DFT results

compound, symmetry, case, functional, remark, result, measured
Au4Ag3Bi, Pmma, -, r2SCAN+SOC, doubtful, density of states within about 0.4 eV of the Fermi level 0.281 states/eV per atom, -
CuAl2AsSe2, I-4m2, "(100) surface, 3.9 Å film", HSE06 hybrid DFT, -, calculated smallest direct gap 1.824 eV, -
WAl12, Im-3, "Si substituting for Al, 1 in 24", r2SCAN+SOC, -, density of states within about 0.4 eV of the Fermi level 0.295 states/eV per atom, -
PbSnCdSe3, C2, -, r2SCAN meta-GGA, doubtful: the gap is so narrow that the bands may be crossed or inverted, calculated band gap 0.12 eV, -
Sn₃Ge₂Si₇, "Cm, monoclinic", "neutral V_{Si} (site 3 of 7), supercell size: 36 atoms, reference: pure elements", PET-OMAD-S (machine-learned potential), -, defect formation energy 0.14 eV, -
Ir(11-20) surface, "R-3m, rhombohedral", 10.8-Å-thick slab, r2SCAN+SOC, -, work function 4.94 eV, Ir (Fm-3m): work function = 5.27 eV (thermionic)
MgCd4Se5, Cm, "(010) surface, 6.4 Å film", DFT (PBEsol), -, electron affinity 4.03 eV, -
YSc₂InN₄, "C2/m, monoclinic", "neutral V_{N} (next to 1 In, 3 Sc and 2 Y), supercell size: 32 atoms, reference: pure elements", optB88-vdW, doubtful: it includes the strain energy of another functional's geometry, defect formation energy 3.60 eV, -
CaGaSn, "P6₃/mmc, hexagonal", "neutral V_{Ga}, supercell size: 36 atoms, reference: pure elements", OFR2, doubtful: it includes the strain energy of another functional's geometry, defect formation energy 0.97 eV, -
FeN₂, "Pnnm, orthorhombic", "P_{N}, on 1 of 16 sublattice sites", DFT (PBEsol), -, lattice constant a 3.885 Å; lattice constant b 4.644 Å; lattice constant c 2.549 Å; mean distance from the doped site to its nearest neighbour 1.636 Å; change in volume per atom 4.250 %, -
stannite-type Cu₂ZnSnSe₄, -, "Cd_{Cu}, on 1 of 8 sublattice sites", BEEF-vdW, -, calculated widest gap near the Fermi level 0.663 eV; calculated gap between filled and empty levels 0.000 eV, "undoped Cu2ZnSnSe4 (kesterite, I-4): band gap = 1.0 eV (approximate value)"
HgZn₄SeTe₄(010) surface, "Cm, monoclinic", 4.3-Å-thick slab, HSE06 hybrid DFT, -, calculated band gap 2.92 eV, -
Ba2Cu2BiS5, C2/m, "(010) surface, 8.1 Å film", r2SCAN meta-GGA, -, surface energy 0.50 J/m2, -
V₈Ni₇Rh, "Imm2, orthorhombic", -, r2SCAN meta-GGA, -, volume 12.0 Å³/atom, -
HfZrTi₂N₄, "P4/mmm, tetragonal", "Mo_{Ti}, on 1 of 8 sublattice sites", DFT (PBEsol), -, density of states within about 0.4 eV of the Fermi level 0.443 states/eV per atom, -
Cd₅HgTe₆, "P1, triclinic", "Cl_{Te} (site 3 of 3), on 1 of 18 sublattice sites", r2SCAN meta-GGA, -, lattice constant a 6.563 Å; lattice constant b 8.055 Å; lattice constant c 9.282 Å; mean distance from the doped site to its 4 nearest neighbours 2.873 Å; change in volume per atom 0.187 %, -
Pd₂NiTe₆(10-10) surface, "P-31m, trigonal", 17.9-Å-thick slab, HSE06 hybrid DFT, doubtful: it includes the strain energy of another functional's geometry, surface energy 0.54 J/m2, -
PdZn₅(110) surface, "Amm2, orthorhombic", 7.0-Å-thick slab, rev-vdW-DF2, -, work function 4.72 eV, -
Cd₂Hg₂Se₃Te, "P3m1, trigonal", "neutral V_{Hg} (next to 4 Se), supercell size: 32 atoms, reference: pure elements", DFT (PBEsol), -, defect formation energy 2.00 eV, -
Ru2BiO6, P-31m, "(11-20) surface, 5.2 Å film", BLYP, -, work function 5.07 eV, -
Fe₁₄AlSi, "P4/mmm, tetragonal", -, DFT-LDA, -, density of states within about 0.4 eV of the Fermi level 1.126 states/eV per atom; spin polarisation near the Fermi level 7.74 %; largest spin moment on one atom 2.335 μB, -
Sr2Rh, -, "(111) film, about 8 Å thick, with Na for the outermost Sr", HSE06 hybrid DFT, "doubtful: the k-mesh, or the interpolation on it, may be too coarse", calculated band gap 0.54 eV, -
Ba₈Au₂P(100) surface, "C2/m, monoclinic", 13.2-Å-thick slab, r2SCAN+D3(BJ)-ATM, -, density of states within about 0.2 eV of the Fermi level 0.882 states/eV per atom, -
Mo₆Ag(010) surface, "Fmmm, orthorhombic", 8.8-Å-thick slab, r2SCAN meta-GGA, -, surface energy 2.58 J/m2, -
HfZrCoSi2, C2/m, "(010) surface, 7.7 Å film", r2SCAN meta-GGA, -, surface energy 2.62 J/m2, -
SnSi₅C₆, "Pmm2, orthorhombic", "Bi_{Sn}, on 1 of 6 sublattice sites", DFT (PBEsol), -, calculated widest gap near the Fermi level 0.776 eV; calculated gap between filled and empty levels 0.000 eV, -
AgAuCl₄, -, "Pb_{Ag} in a sheet, on 1 of 6 sublattice sites", r2SCAN+SOC, -, calculated widest gap near the Fermi level 1.065 eV; calculated gap between filled and empty levels 0.000 eV, -
CaF2-type NiSi₂, -, "Bi_{Ni}, on 1 of 16 sublattice sites", DFT (PBEsol), -, density of states within about 0.4 eV of the Fermi level 0.375 states/eV per atom, -
Ti₆Pb₂O, "P-3m1, trigonal", "Mn_{Pb}, on 1 of 6 sublattice sites", DFT (PBEsol), -, lattice constant a 5.886 Å; lattice constant c 4.745 Å; mean distance from the doped site to its 12 nearest neighbours 2.854 Å; change in volume per atom -1.966 %, -
YRu₂Zn₂C, "P4/mmm, tetragonal", -, AM05, -, density of states within about 0.4 eV of the Fermi level 0.470 states/eV per atom, -
Ba₂GeO₂S₂(010) surface, "P2₁/m, monoclinic", 15.3-Å-thick slab, N12, -, electron affinity 2.12 eV, -
Sc₆Bi₂SbSe₃, "C2/m, monoclinic", -, PET-MAD-S 1.6 (machine-learned potential), -, shear modulus (Hill average) 40.83 GPa; Young's modulus (Hill average) 101.3 GPa; highest zone-centre vibration of the computed cell 216.5 cm⁻¹; energy of mixing from Sc2BiSe and Sc2SbSe in the R-3m structure 4.854 meV/atom; Poisson's ratio (Hill average) 0.240; longitudinal speed of sound in a polycrystal 4.383 km/s, -